Calculated properties

Within r2SCAN with semicore states, an O atom (bonded to 2 In and 2 Zn at 2.00 to 2.26 Å) in amorphous InGaZnO4 with a low mass density of 5.24 g cm⁻³ (no defects, quench #2) (remark: such values missed their lab check; a learned potential made the glass) is found to have a C_Q(¹⁷O) of -3.46 MHz.
Within DFT (r2SCAN), an O atom (bonded to 4 Zn at 1.90 to 2.01 Å) in a-In–Ga–Zn–O with cation ratio In:Ga:Zn = 1:1:4 (no defects, quench #3) (remark: such values missed their lab check; a learned potential made the glass) is found to have a C_Q(¹⁷O) of -1.38 MHz and a quadrupole asymmetry parameter η of 0.67.
Within DFT (r2SCAN), an O atom (bonded to 1 Ga and 3 Zn; 3.11 Å from the defect) at interstitial H (charge -1; as H on metal; nearest metals Zn at 1.6 Å, Zn at 1.7 Å, Ga at 2.3 Å, Zn at 2.9 Å and Zn at 3.0 Å) in a-In–Ga–Zn–O with cation ratio In:Ga:Zn = 1:3:6 (remark: such values missed their lab check; a learned potential made the glass; usually not the lowest form at this charge) is found to have a C_Q(¹⁷O) of 1.36 MHz and a quadrupole asymmetry parameter η of 0.64.